MnCdSe2 [C2/m, No. 12], +0.5% biaxial strain in the (010) plane | PBE | magnetization M: 0.00 Bohr magnetons per atom
GaCrO3 [R3c], on the lattice of InCrO3 | PBE | magnetization M: 0.60 Bohr magnetons per atom
V3GeSe8, sheet, +4.8% biaxial strain in its plane | revPBE | magnetization M: 0.06 Bohr magnetons per atom
Co2PdPt [Pmmm, No. 47] | WC | magnetization M: 1.13 Bohr magnetons per atom
PdCo5 [R32, No. 155], -1% uniaxial strain along [1-100] | PBEsol | magnetization M: 1.44 Bohr magnetons per atom
TmNiAs [F-43m] | r2SCAN | magnetization M: 0.64 Bohr magnetons per atom
Fe3MoLi4P4 [Amm2, No. 38], -3% biaxial strain in the (100) plane | revPBE | magnetization M: 0.24 Bohr magnetons per atom
MnTlSrO3 [Cmce, No. 64] | PBE+U | magnetization M: 0.67 Bohr magnetons per atom